Computed values

Compound & Symmetry & System & Theory & Result & measured \\
\hline
InTi$_3$N$_2$ & P6$_3$/mmc & - & SevenNet-l3i5 (machine-learned potential) & bulk elastic modulus 175 GPa & - \\
ordered In$_{0.5}$Al$_{0.5}$N & P$\bar{4}$m2 & under 6 GPa pressure & GW (G0W0@PBE) & calculated electronic band gap 2.3 eV & In0.5Al0.5N (alloy, wurtzite, P63mc): optical gap = 2.56 eV (film, sputtered on sapphire, degenerate n-type 10^20-10^21 cm-3, Burstein-Moss shifted) \\
ZrHf$_2$C$_2$ & R$\bar{3}$m & - & r²SCAN & mean density of states in a window of roughly ±0.2 eV centred on E$_F$ 0.472 states/eV per atom; intraband plasma frequency ω$_p$ (isotropic average) 3.578 eV; basal-plane Drude plasma energy ħω_p 3.817 eV; c-axis unscreened plasma energy 3.044 eV; direction-averaged ρλ 16.65 10⁻¹⁶ Ω m²; basal-plane resistivity scaling figure of merit (ρ$_{0λ}$) 14.57 10⁻¹⁶ Ω m² & - \\
AgRu$_2$W & Ama2 & - & r2SCAN+SOC & mean atomic volume 15 Å3/atom & - \\
pyrite PtP$_2$ & - & - & MS-PBEl & E$_{form}$ -0.7 eV atom⁻¹ & - \\
monoclinic Bi$_2$O$_3$ & - & (001) biaxial strain, ε$_∥$ = +1.6%, ε$_⊥$ = 0 & r²SCAN & frequency of the lowest Γ-point optical mode (negative values denote imaginary frequencies) 33.48 1/cm; average ε$_∞$ 5.744; n$_∞$ (orientational average) 2.397 & unstrained Bi2O3 (monoclinic, P21/c): refractive index = 2.45 (at 589 nm, only one index listed) \\
Pt3SO5 & R3 & - & rVV10 & direction-averaged hole mass m$_h$ (harmonic mean) 1.780 mₑ; polycrystalline shear modulus in the Voigt-Reuss-Hill approximation 45.24 GPa; Hill-averaged Young's modulus 112.9 GPa; maximum zone-centre phonon frequency ω$_{max}$ of the modelled cell 542.9 1/cm; energy relative to the composition-weighted average of PtO$_2$ and PtS$_2$ in their P$\bar{3}$m1 forms 28.95 meV atom⁻¹; Poisson's ratio ν$_H$ in the Hill approximation 0.247 & - \\
CdBeZn2S4 & P3m1 & +2.25% shear strain between [1-100] and [0001] & WC & calculated smallest direct gap 1.630 eV & - \\